Computed values

An atomically thin sheet of Nb2PdTe6 was studied in hybrid DFT (HSE06), where its electronic density of states near the Fermi level (within about 0.4 eV) equals 0.220 states/eV per atom.
Within MS-PBEl, Ag substituting for Pt in MgPt2In (space group P4/mmm) (1 in 16) is found to have an electronic density of states near the Fermi level (within about 0.4 eV) of 0.333 states/eV per atom.
Within hybrid DFT (HSE06), a neutral Nb vacancy (site 3 of 3) in Nb2TiC3 (space group C2/m) (36-atom cell) is found to have an electronic density of states near the Fermi level (within about 0.4 eV) of 0.217 states/eV per atom.
Within hybrid DFT (HSE06), Bi2Sr4Sb (space group I-42d) is found to have an electronic density of states near the Fermi level (within about 0.4 eV) of 0.625 states/eV per atom.
Within DFT-PBEsol, Co substituting for Al in NiAs-type AlP (space group P63/mmc) (1 in 18) is found to have an electronic density of states near the Fermi level (within about 0.4 eV) of 0.227 states/eV per atom.
RuSc6Te2 (space group P-62m) was studied in LDA (VWN), where its electronic density of states near the Fermi level (within about 0.4 eV) equals 1.020 states/eV per atom.
Within DFT (r2SCAN), Pd at the Ta position (PdTa) (7-fold site) in Ta3B4 (space group Immm) (site fraction 1/15) is found to have an electronic density of states near the Fermi level (within about 0.4 eV) of 0.243 states/eV per atom.
Within DFT (LDA), Si substituting for Ge in a sheet of TaGeTe4 (1 in 6) (remark: doubtful: the cells may differ in a second way, such as a distortion that only some of them made, so their differences needn't come from the stated change) is found to have an electronic density of states near the Fermi level (within about 0.4 eV) of 0.360 states/eV per atom.
Pt at the Ag position (PtAg) (13-fold site) in ZnAg4Mg2Ba (space group R-3m) (site fraction 1/16) was studied in hybrid DFT (HSE06), where its electronic density of states near the Fermi level (within about 0.4 eV) equals 0.359 states/eV per atom.
A neutral Cu-on-Ni antisite (CuNi) in CuNi4Ti (space group F-43m) (24-site supercell) was studied in DFT (r2SCAN), where its electronic density of states near the Fermi level (within about 0.4 eV) equals 0.669 states/eV per atom.
In at the Mg position (InMg) in Co2MgB2 (space group I4/mmm) (site fraction 1/5) was studied in DFT (LDA), where its electronic density of states near the Fermi level (within about 0.4 eV) equals 0.280 states/eV per atom.
A neutral Si vacancy (site 8 of 8) in SnGe5Si8 (space group R3m) (42-atom cell) was studied in DFT-PBEsol (remark: doubtful: a label or description may not fit the structure that was computed), where its electronic density of states near the Fermi level (within about 0.4 eV) equals 0.148 states/eV per atom.
Zr at the Hf position (ZrHf) in C14 Mn2Hf (site fraction 1/12) was studied in DFT (r2SCAN) (remark: doubtful), where its electronic density of states near the Fermi level (within about 0.4 eV) equals 0.846 states/eV per atom, its spin polarisation in the vicinity of the Fermi level equals -4.20 %, its total spin moment per cell equals 30.04 μB and its largest local magnetic moment (spin contribution) equals 3.372 μB.
The neutral Pd vacancy (VPd) (site 2 of 2) in Pd6PtCr (space group P4/mmm) (32-site supercell) was studied in hybrid DFT (HSE06), where its electronic density of states near the Fermi level (within about 0.4 eV) equals 0.662 states/eV per atom, its spin polarisation in the vicinity of the Fermi level equals 55.32 % and its largest local magnetic moment (spin contribution) equals 3.698 μB.
CaMgYZn (space group F-43m) was studied in OFR2, where its electronic density of states near the Fermi level (within about 0.4 eV) equals 0.710 states/eV per atom.
Within DFT-PBEsol, ordered Zr0.8Ti0.2N (space group R-3m) is found to have an electronic density of states near the Fermi level (within about 0.4 eV) of 0.347 states/eV per atom.
Within r2SCAN+SOC, B at the C position (BC) in AlTaTiC (space group P-6m2) (site fraction 1/8) is found to have an electronic density of states near the Fermi level (within about 0.4 eV) of 0.309 states/eV per atom.
Within r2SCAN+SOC, Ag2Ba4O (space group P21/m) is found to have an electronic density of states near the Fermi level (within about 0.4 eV) of 0.717 states/eV per atom.
Within DFT-PBEsol, InCuPd2 (space group P3m1) is found to have an electronic density of states near the Fermi level (within about 0.4 eV) of 0.586 states/eV per atom.
Within r2SCAN+rVV10+SOC, Y8NSe3S3 (space group R-3m) is found to have an electronic density of states near the Fermi level (within about 0.4 eV) of 0.351 states/eV per atom.
antiperovskite InNi3N was studied in DFT-PBEsol, where its electronic density of states near the Fermi level (within about 0.4 eV) equals 0.453 states/eV per atom.
Within hybrid DFT (HSE06), Ti at the Hf position (TiHf) (site 2 of 2) in Ni3Pt3Hf2 (space group P63/mmc) (site fraction 1/12) is found to have an electronic density of states near the Fermi level (within about 0.4 eV) of 0.123 states/eV per atom.
Within DFT-PBEsol, a neutral W-on-Ta antisite (WTa) (site 3 of 3) in Mo6WTa5 (space group Immm) (24-site supercell) is found to have an electronic density of states near the Fermi level (within about 0.4 eV) of 0.557 states/eV per atom.
Within DFT (r2SCAN), AgPd3Ca2As4 (space group P-4m2) is found to have an electronic density of states near the Fermi level (within about 0.4 eV) of 0.341 states/eV per atom.